We ran r2SCAN on the (100) surface of MgZnS2 (space group Pmn21) (11.7 Å film) and found that its E$_{vac}$ − E$_{CBM}$ is 2.95 eV.
When the (010) surface of ordered In$_{0.5}$Al$_{0.5}$N (space group Pna2$_1$, no. 33) (13.3-Å-thick slab) is calculated with r2SCAN, the E$_{vac}$ − E$_{CBM}$ is 4.00 eV.